Calculated properties

Al$_4$P$_3$N [Pm-3m, cubic] by DFT-HSE06 → calculated E$_{gap}$ 0.00 eV
Ba$_4$Sr$_4$Ca$_5$ [I4/m, tetragonal], (100) surface, d$_{slab}$ = 14.8 Å by DFT-r2SCAN → density of states N(E) averaged over approximately E$_F$ ± 0.2 eV 1.360 states/eV per atom
Nb3B4 [C2/m], F substituting for B (9-fold site), 1 in 20 by DFT-PBEsol → ΔE$_{sub}$ 1.06 eV
MgCdZn$_2$O$_4$ [I-4m2, tetragonal], (100) surface, d$_{slab}$ = 11.1 Å by HSEsol → calculated lowest direct bandgap 2.472 eV
ilmenite-type CuVO$_3$ [R-3, rhombohedral], Sb$_\text{Cu}$ defect, site fraction 1/8 by DFT-PBEsol (remark: doubtful: two programs disagree under PBEsol) → highest spin magnetic moment among all atomic sites 0.848 Bohr magnetons
TiCr$_2$O$_6$ [P-31m, trigonal] by DFT-r2SCAN (remark: doubtful) → E$_f$ -2.47 eV atom⁻¹
1T-TiS$_2$, Sb$_\text{Ti}$ defect, site fraction 1/9 by rVV10 → ΔE$_{sub}$ 3.98 eV
Ca$_8$As$_5$S [I-4, tetragonal], Sn$_\text{As}$ defect (site 2 of 2), site fraction 1/10 by DFT-r2SCAN → ΔE$_{sub}$ 1.71 eV
LaCuGa [P-62m, hexagonal], (10-10) surface, d$_{slab}$ = 12.2 Å by DFT-PBEsol → density of states N(E) averaged over approximately E$_F$ ± 0.2 eV 0.738 states/eV per atom
ScTi$_4$In$_5$ [P4/mmm, tetragonal] by optPBE-vdW (remark: doubtful) → magnetic moment per atom 0.05 Bohr magnetons per atom
Zr$_2$Nb$_2$Ta$_4$Si$_3$Ge [I4mm, tetragonal] by DFT-PBEsol → E$_f$ -0.60 eV atom⁻¹
PdAu9Ag2 [P4/mmm], neutral Ag vacancy, 24-atom cell by HSEsol → density of states N(E) averaged over approximately E$_F$ ± 0.4 eV 0.253 states/eV per atom
TaW$_2$SnS$_8$, V$_\text{S}^{0}$ defect (next to 1 Ta and 2 W) in a sheet, 36-atom supercell, referenced to the pure elements by DFT (LDA) (remark: doubtful: it includes the strain energy of another functional's geometry) → E$_{form}$ 3.44 eV
Sr$_3$LaPd$_4$As$_4$ [C2/m, monoclinic] by SevenNet-0 (machine-learned potential) → bulk elastic modulus 68 GPa
YRh$_2$Zn$_2$ [P4/mbm, tetragonal], (101) surface, d$_{slab}$ = 11.2 Å by DFT-HSE06 (remark: doubtful: it includes the strain energy of another functional's geometry) → surface energy per unit area 1.11 J/m²
CoPt, (001) thin film, ca. 7 Å thick, outermost platinum exchanged for palladium by DFT-PBEsol → workfunction 5.14 eV
Y$_8$C$_4$Bi [C2/m, monoclinic], V$_\text{Y}^{0}$ defect (site 4 of 4), 26-atom supercell, referenced to the pure elements by DFT-HSE06 (remark: doubtful: it includes the strain energy of another functional's geometry) → E$_{form}$ 3.02 eV
TlF3 [Pnma], (100) surface, 8.8 Å film by DFT-HSE06 → ionization potential (IP) 9.69 eV
Mg4Au3Bi [R-3m], neutral Au vacancy (7-fold site), 32-atom cell, from the pure elements by MACE-MPA-0 (machine-learned potential) → E$_{form}$ 0.92 eV
Pb2Sn2S3Te [Amm2] by TASK → calculated E$_{gap}$ 0.77 eV
InSn [P-6m2, hexagonal], (11-20) surface, d$_{slab}$ = 9.7 Å by DFT-r2SCAN (remark: doubtful) → density of states N(E) averaged over approximately E$_F$ ± 0.2 eV 0.562 states/eV per atom
trigonal rubidium potassium sodium arsenide (RbK3Na2As2) [P3m1], (11-20) slab, d_slab = 13.3 Å by DFT-HSE06 → electron affinity 2.51 eV
Ag2VAsO6 [P-1], Pb substituting for Ag (3-fold site), 1 in 8 by DD-RSH-CAM (remark: doubtful) → calculated largest E$_g$ near the Fermi energy 2.770 eV
CoNi3 [R-3m], (11-20) surface, 7.3 Å film by DFT-PBEsol → workfunction 4.54 eV
Au$_7$Bi [Fm-3m, cubic], Sn$_\text{Bi}$ defect, site fraction 1/4 by DFT-HSE06 → density of states N(E) averaged over approximately E$_F$ ± 0.4 eV 0.280 states/eV per atom
SrRuO$_3$ [R-3c, rhombohedral], V$_\text{O}^{0}$ defect, 30-atom simulation cell by DFT-r2SCAN → highest spin magnetic moment among all atomic sites 1.270 Bohr magnetons
RaFeTeO$_6$ [P312, trigonal] by DFT-HSE06 → calculated largest E$_g$ near the Fermi energy 2.967 eV, calculated HOMO-LUMO gap 2.967 eV, highest spin magnetic moment among all atomic sites 1.972 Bohr magnetons
MgPb$_2$Se$_3$ [P-3m1, trigonal], (10-10) surface, d$_{slab}$ = 7.2 Å by HSE12 → ionization potential (IP) 5.32 eV
Hf$_2$Mn$_3$Ge [P6$_3$/mmc, hexagonal] by DFT-PBEsol → E$_f$ -0.44 eV atom⁻¹
MgPt$_3$ [Pm-3m, cubic], (311) surface, d$_{slab}$ = 10.6 Å by HISS (remark: doubtful: it includes the strain energy of another functional's geometry) → surface energy per unit area 2.01 J/m²
BaCuCrAs2 [I-4m2] by PET-OMat-S (machine-learned potential) → E$_f$ -0.53 eV atom⁻¹
L12 NbRh$_3$, Pd$_\text{Rh}$ defect, 8.33% Pd doping by vdW-DF-cx → density of states N(E) averaged over approximately E$_F$ ± 0.4 eV 0.657 states/eV per atom